DFT results

LiZrRhSn (F-43m)
functional: PET-OMAD-S (machine-learned potential)
volume: 16.4 A^3/atom

La2FeAlO6 (I4/m), Cd substituting for Fe, 1 in 4
functional: r²SCAN
remark: not the ground state
lattice parameter along the a axis: 5.490 Å
c-axis lattice parameter: 7.808 Å
mean dopant-site bond length (CN = 6): 2.173 Å
volume change per atom: 2.192 %